Task: estimate the GGA-PBE result for PtInAl(110) surface (F-43m) (4.4 Å film).
Answer: work function Φ 4.03 eV